Calculated properties

tetragonal KLaZrSnO6 in I4/mmm, no. 139 by GGA-PBE => density 5.710 g/cm^3, nearest-neighbor distance averaged over all atoms 2.218 angstrom, unit-cell parameter a 5.827 angstrom, lattice parameter c 16.58 angstrom, average distance from Sn to its 6 nearest neighbors 2.069 angstrom, average distance from Zr to its 6 nearest neighbors 2.086 angstrom
trigonal Hf3ZrTi2C3N3 in P31m, no. 157 by GGA-PBEsol => density 9.863 g/cm^3, nearest-neighbor distance averaged over all atoms 2.203 angstrom, unit-cell parameter a 5.393 angstrom, lattice parameter c 5.351 angstrom, average distance from Zr to its 6 nearest neighbors 2.258 angstrom, average distance from Ti to its 6 nearest neighbors 2.205 angstrom
monoclinic CsRbK2Se6 in Cm, no. 8 by GGA-PBEsol => density 4.047 g/cm^3, nearest-neighbor distance averaged over all atoms 2.800 angstrom, unit-cell parameter a 10.84 angstrom, cell length b 7.613 angstrom, lattice parameter c 7.665 angstrom, lattice angle β of the conventional cell 91.36 deg
rhombohedral Cs3RbAu7Sn2 in R3m, no. 160 by GGA-PBEsol => density 8.823 g/cm^3, nearest-neighbor distance averaged over all atoms 2.938 angstrom, unit-cell parameter a 6.855 angstrom, lattice parameter c 29.14 angstrom, average distance from Cs to its 17 nearest neighbors 3.911 angstrom, average distance from Rb to its 17 nearest neighbors 3.964 angstrom
tetragonal MoWPt3Au3 in I4mm, no. 107 by GGA-PBE => density 18.29 g/cm^3, nearest-neighbor distance averaged over all atoms 2.786 angstrom, unit-cell parameter a 5.633 angstrom, lattice parameter c 16.66 angstrom, average distance from Mo to its 12 nearest neighbors 2.862 angstrom, average distance from W to its 12 nearest neighbors 2.859 angstrom
orthorhombic TiNiTaCo6Al3 in Pmm2, no. 25 by GGA-PBEsol => density 8.308 g/cm^3, nearest-neighbor distance averaged over all atoms 2.462 angstrom, unit-cell parameter a 3.099 angstrom, cell length b 3.873 angstrom, lattice parameter c 12.03 angstrom, average distance from Ti to its 12 nearest neighbors 2.581 angstrom
monoclinic TlInHfZrO6 in Cm, no. 8 by GGA-PBEsol => density 5.778 g/cm^3, nearest-neighbor distance averaged over all atoms 2.029 angstrom, unit-cell parameter a 9.034 angstrom, cell length b 6.085 angstrom, lattice parameter c 7.160 angstrom, lattice angle β of the conventional cell 90.35 deg
trigonal ordered Si0.75Ge0.25O2 in P3m1, no. 156 by GGA-PBE => density 2.158 g/cm^3, nearest-neighbor distance averaged over all atoms 1.624 angstrom, unit-cell parameter a 5.366 angstrom, lattice parameter c 8.790 angstrom, average distance from Si to its 4 nearest neighbors 1.621 angstrom, average distance from Ge to its 4 nearest neighbors 1.718 angstrom
orthorhombic Mg2Zn2S3Te in Amm2, no. 38 by GGA-PBE => density 3.493 g/cm^3, nearest-neighbor distance averaged over all atoms 2.447 angstrom, unit-cell parameter a 4.051 angstrom, cell length b 8.189 angstrom, lattice parameter c 11.56 angstrom, average distance from Zn to its 4 nearest neighbors 2.460 angstrom
monoclinic Ca2ZnCoSi4O12 in C2, no. 5 by GGA-PBEsol => density 3.837 g/cm^3, nearest-neighbor distance averaged over all atoms 1.733 angstrom, unit-cell parameter a 9.804 angstrom, cell length b 8.868 angstrom, lattice parameter c 5.252 angstrom, lattice angle β of the conventional cell 105.3 deg
GeSc2SeTeS2 in Imm2 by GGA-PBEsol => density 4.538 g/cm^3, nearest-neighbor distance averaged over all atoms 2.578 angstrom, unit-cell parameter a 5.284 angstrom, cell length b 5.519 angstrom, lattice parameter c 10.87 angstrom, average distance from Te to its 4 nearest neighbors 2.832 angstrom
tetragonal Ti2CN in P4/mmm, no. 123 by GGA-PBEsol => density 5.282 g/cm^3, nearest-neighbor distance averaged over all atoms 2.121 angstrom, average distance from N to its 6 nearest neighbors 2.123 angstrom, average distance from C to its 6 nearest neighbors 2.123 angstrom
cubic ordered Sn0.125Si0.375Ge0.5 in P-43m, no. 215 by GGA-PBEsol => density 4.474 g/cm^3, nearest-neighbor distance averaged over all atoms 2.442 angstrom, unit-cell parameter a 5.679 angstrom, average distance from Si to its 4 nearest neighbors 2.424 angstrom, average distance from Sn to its 4 nearest neighbors 2.573 angstrom
tetragonal BaMg2Sb2 in P4/nmm, no. 129 by GGA-PBEsol => density 4.837 g/cm^3, nearest-neighbor distance averaged over all atoms 3.019 angstrom, unit-cell parameter a 5.279 angstrom, lattice parameter c 10.58 angstrom, average distance from Sb to its 4 nearest neighbors 2.898 angstrom [measured: BaMg2Sb2 (Al2CaSi2 type, P-3m1): density = 4.47 g/cm³ (X-ray density)]
TiSn3Si4S16 in I-4m2 by PBE+D3(BJ) => density 3.156 g/cm^3, nearest-neighbor distance averaged over all atoms 2.261 angstrom, unit-cell parameter a 7.013 angstrom, lattice parameter c 22.02 angstrom, average distance from Sn to its 4 nearest neighbors 2.397 angstrom, average distance from Ti to its 4 nearest neighbors 2.259 angstrom
A15 Nb3Sn in Pm-3n, no. 223 by GGA-PBE => density 8.780 g/cm^3, nearest-neighbor distance averaged over all atoms 2.737 angstrom, unit-cell parameter a 5.317 angstrom, average distance from Nb to its 14 nearest neighbors 3.090 angstrom [measured: density = 8.91 g/cm³ (x-ray lattice parameters), a = 5.295 Å (A15, single crystal, as-grown)]
monoclinic Al4PAs2Sb in Cm, no. 8 by GGA-PBEsol => density 3.602 g/cm^3, nearest-neighbor distance averaged over all atoms 2.437 angstrom, unit-cell parameter a 13.46 angstrom, cell length b 4.062 angstrom, lattice parameter c 7.030 angstrom, lattice angle β of the conventional cell 100.0 deg
tetragonal Nb8FeCoSi2 in P422, no. 89 by GGA-PBE => density 7.870 g/cm^3, nearest-neighbor distance averaged over all atoms 2.568 angstrom, unit-cell parameter a 6.178 angstrom, lattice parameter c 5.054 angstrom, average distance from Fe to its 10 nearest neighbors 2.576 angstrom, average distance from Co to its 10 nearest neighbors 2.578 angstrom
monoclinic BaSrAlGa7 in Cm, no. 8 by GGA-PBE => density 5.430 g/cm^3, nearest-neighbor distance averaged over all atoms 2.795 angstrom, unit-cell parameter a 11.88 angstrom, cell length b 4.541 angstrom, lattice parameter c 9.072 angstrom, lattice angle β of the conventional cell 112.3 deg
monoclinic WSnTeSe3 in C2/m, no. 12 by r2SCAN meta-GGA => density 6.526 g/cm^3, nearest-neighbor distance averaged over all atoms 2.609 angstrom, unit-cell parameter a 13.09 angstrom, cell length b 8.542 angstrom, lattice parameter c 7.012 angstrom, lattice angle β of the conventional cell 120.0 deg
AlB3As4 in P-43m by GGA-PBE => density 4.569 g/cm^3, nearest-neighbor distance averaged over all atoms 2.176 angstrom, unit-cell parameter a 5.072 angstrom, average distance from B to its 4 nearest neighbors 2.153 angstrom, average distance from Al to its 4 nearest neighbors 2.340 angstrom
monoclinic ordered SnSe0.375S0.625 in Cm, no. 8 by rev-vdW-DF2 => density 5.438 g/cm^3, nearest-neighbor distance averaged over all atoms 2.680 angstrom, unit-cell parameter a 8.737 angstrom, cell length b 8.192 angstrom, lattice parameter c 11.49 angstrom, lattice angle β of the conventional cell 90.10 deg
rhombohedral MgZnSnSiO6 in R3, no. 146 by GGA-PBE => density 5.213 g/cm^3, nearest-neighbor distance averaged over all atoms 1.894 angstrom, unit-cell parameter a 5.125 angstrom, lattice parameter c 13.97 angstrom, average distance from Sn to its 6 nearest neighbors 2.083 angstrom, average distance from Si to its 6 nearest neighbors 1.840 angstrom
Na6Mn2C2AsPO14 in Pm by GGA-PBEsol => density 3.131 g/cm^3, nearest-neighbor distance averaged over all atoms 1.725 angstrom, unit-cell parameter a 5.156 angstrom, cell length b 6.830 angstrom, lattice parameter c 9.062 angstrom, lattice angle β of the conventional cell 90.35 deg